DFT results

formula & space group & theory & result \\
\hline
tetragonal Ni₂Mg₅O₈ & #131 & r2SCAN+U & site magnetic moment (max.) 1.68 Bohr magnetons; saturation magnetic polarisation Js 0.00 T; energetic preference for ferromagnetism over the lowest-lying alternative ordering -52 meV per magnetic atom \\
Sr2MnCrO6 & Cmc21 & r2SCAN+U & site magnetic moment (max.) 2.49 Bohr magnetons; saturation magnetic polarisation Js 0.10 T; energetic preference for ferromagnetism over the lowest-lying alternative ordering -58 meV per magnetic atom \\
monoclinic Mn₃Sb₂As & #15 & DFT (r2SCAN) & site magnetic moment (max.) 3.83 Bohr magnetons; saturation magnetic polarisation Js 1.07 T; magnitude of the spin polarization at the Fermi level 5 %; energetic preference for ferromagnetism over the lowest-lying alternative ordering 53 meV per magnetic atom \\
rhombohedral PtMnO₃ & #148 & r2SCAN+rVV10 & site magnetic moment (max.) 3.96 Bohr magnetons; saturation magnetic polarisation Js 0.00 T; energetic preference for ferromagnetism over the lowest-lying alternative ordering -40 meV per magnetic atom \\